Relaxed structures from a DFT study of the reaction CH3CH2I* → CH2CH2I* + H* on Mo(110) precovered with 10.7 F per nm²

They can include metastable forms and reference structures, such as a clean host or a free molecule. Learned potentials proposed many of the starting structures, and made any amorphous part.

A slab (F12Mo64), relaxed in rev-vdW-DF2 with the first 32 atoms held:
76
Lattice="10.9074 0 0 -3.6358 10.2836 0 0 0 25" pbc="T T F"
Mo 0 0 6
Mo 2.727 0 6
Mo 5.454 0 6
Mo 8.181 0 6
Mo -0.909 2.571 6
Mo 1.818 2.571 6
Mo 4.545 2.571 6
Mo 7.272 2.571 6
Mo -1.818 5.142 6
Mo 0.909 5.142 6
Mo 3.636 5.142 6
Mo 6.363 5.142 6
Mo -2.727 7.713 6
Mo 0 7.713 6
Mo 2.727 7.713 6
Mo 5.454 7.713 6
Mo 0.909 1.285 8.226
Mo 3.636 1.285 8.226
Mo 6.363 1.285 8.226
Mo 9.089 1.285 8.226
Mo 0 3.856 8.226
Mo 2.727 3.856 8.226
Mo 5.454 3.856 8.226
Mo 8.181 3.856 8.226
Mo -0.909 6.427 8.226
Mo 1.818 6.427 8.226
Mo 4.545 6.427 8.226
Mo 7.272 6.427 8.226
Mo -1.818 8.998 8.226
Mo 0.909 8.998 8.226
Mo 3.636 8.998 8.226
Mo 6.363 8.998 8.226
Mo 4.548 2.576 10.447
Mo 7.283 2.563 10.42
Mo 6.369 5.133 10.414
Mo 0.905 5.157 10.433
Mo 1.837 10.281 10.421
Mo 4.573 10.277 10.43
Mo 2.749 0.009 10.45
Mo -0.886 2.553 10.503
Mo 1.84 2.554 10.509
Mo 9.079 5.122 10.467
Mo 3.646 5.163 10.454
Mo -2.716 7.699 10.496
Mo 0.028 7.685 10.524
Mo 2.734 7.715 10.53
Mo 5.454 7.724 10.48
Mo -3.634 10.28 10.464
Mo 6.442 1.24 12.524
Mo 9.107 1.276 12.625
Mo 5.526 3.733 12.612
Mo 0.016 3.874 12.582
Mo 2.637 3.886 12.604
Mo 8.034 3.881 12.637
Mo 4.649 6.284 12.58
Mo 7.243 6.417 12.642
Mo -1.88 8.98 12.58
Mo 0.903 9.084 12.64
Mo 1.062 1.142 12.708
Mo 3.816 1.185 12.707
Mo -0.742 6.256 12.733
Mo 6.298 8.944 12.693
Mo 3.652 9.122 12.719
Mo 1.902 6.257 12.809
F 9.377 3.001 14.018
F 10.392 0.549 14.138
F 1.208 3.027 14.084
F 3.988 3.202 14.075
F 8.516 5.57 14.118
F 7.617 8.099 14.112
F 2.202 8.326 14.088
F -0.551 8.351 14.059
F 2.492 0.801 14.284
F 3.489 6.164 14.291
F 4.932 8.824 14.319
F 0.567 6.073 14.406
